Simulation summary

Sr8GaGe2 (space group C2/m) / DFT (r2SCAN) / DOS at E_F 0.37 per eV per atom
PuPt (space group Cmcm) / DFT (r2SCAN) / DOS at E_F 0.85 per eV per atom